Calculated properties

- α-cristobalite SiO2(101) slab with 4.9 single Si–OH groups per square nanometer of surface, reaction O-H* + BF3 → O-BF2* + HF (first ligand exchange), A_cell = 1.63 nm²: HSE06-D3(BJ)//r²SCAN+rVV10 with a CCSD(T) cluster correction (remark: not checked against measurements) energy of adsorption of the unreacted species (exothermic taken as negative) -0.63 eV, final-state energy with the by-product desorbed, referenced to the isolated reactants -0.04 eV, energy of reaction with all products still adsorbed, relative to the isolated reactants -0.55 eV, ΔE_des (gaseous product) 0.51 eV
- fluorinated α-Al2O3(0001), with 10.2 F per nm², ligand transfer F* + Si(CH3)3(NMe2) → NMe2* + SiF(CH3)3, which hands NMe2 to a top Al atom (originally bonded to 2 O and 2 F), 1.37 nm² cell: HSE06-D3(BJ)//r²SCAN+rVV10 (remark: not checked against measurements; the starting site has a lower form) adsorption energy of the unreacted molecule (negative = exothermic) -1.58 eV, energy change of reaction, separated reactants to products after desorption -0.35 eV, energy of the adsorbed products relative to the separated reactants, before desorption -0.61 eV, E_des(product) 0.26 eV
- otherwise H-terminated Si(001)-(2×1) with nonrebonded SB steps, reaction SbH3(g) → SbH2* + H* (dissociative adsorption) at two neighbouring atoms of a step's edge (bare Si and bare Si), in-plane supercell area 4.73 nm²: r²SCAN+rVV10 (remark: not checked against measurements; a structure isn't fully relaxed; its electronic state is in doubt) precursor-state adsorption energy before reaction (negative = bound) -0.36 eV
- hydroxylated monoclinic HfO2(-111), with 2.3 terminal OH and 2.3 bridging OH per nm², reaction OH* + N2H4 → NHNH2* + H2O (surface group's replacement), 1.31 nm² cell: r²SCAN+rVV10 (remark: not checked against measurements) energy of adsorption of the unreacted species (exothermic taken as negative) -1.78 eV, final-state energy with the by-product desorbed, referenced to the isolated reactants -0.23 eV, energy of reaction with all products still adsorbed, relative to the isolated reactants -0.97 eV, ΔE_des (gaseous product) 0.74 eV
- Si0.5Ge0.5(100)-(2×1), with one F on each dimer atom, etch step (*Ge)(*Si)SiF2 + F2(g) → (*Si)SiF3 + *GeF (F2 breaking the Si-Ge back bond; once the site has reacted with 1 F2), site where one silicon atom initially binds F, F, Si and Ge at 1.59, 1.59, 2.34 and 2.38 Å respectively, in-plane cell area 1.22 nm²: r²SCAN+rVV10 (remark: not checked against measurements; one random arrangement of the alloy) adsorption energy of the unreacted molecule (negative = exothermic) -0.23 eV
- Ge(111) with a monolayer of H (one on each outermost Ge atom), etch step (*Ge)SiH(OH)2 + HCl(g) → *GeH + SiHCl(OH)2(g) (HCl breaking the last Si-Ge back bond), A_cell = 1.25 nm²: rev-vdW-DF2//r²SCAN+rVV10 (remark: not checked against measurements) adsorption energy of the pre-reaction complex (negative if exothermic) -0.33 eV, ΣE(isolated products) − ΣE(isolated reactants) -0.61 eV, reaction energy ΔEr (free reactants to adsorbed products, desorption excluded) -0.84 eV, E_des of the gaseous product 0.23 eV
- β-Si3N4(0001) with a mixed termination of 6.0 NH and 6.0 Cl per nm², etch step (*N)SiCl3 + HF(g) → *NH + SiCl3F(g) (HF breaking the last Si-N back bond; once the site has reacted with 2 HCl), A_cell = 1.50 nm²: r²SCAN+rVV10 (remark: not checked against measurements; includes the strain of a crowded layer) adsorption energy of the pre-reaction complex (negative if exothermic) -0.32 eV, ΣE(isolated products) − ΣE(isolated reactants) -1.61 eV, reaction energy ΔEr (free reactants to adsorbed products, desorption excluded) -2.10 eV, E_des of the gaseous product 0.49 eV
- rutile SnO2(110), hydroxylated with 4.7 terminal OH/nm² and 4.7 bridging OH/nm², reaction OH* + H2S → SH* + H2O (surface group's replacement), in-plane supercell area 1.29 nm²: HSE06-D3(BJ)//r²SCAN+rVV10 (remark: not checked against measurements; sensitive to the slab's thickness) precursor-state adsorption energy before reaction (negative = bound) -0.42 eV, energy change on going from the separated reactants to the separated products -0.33 eV, E(adsorbed products) − E(separated reactants), before desorption -0.63 eV, energy required to desorb the gaseous product 0.30 eV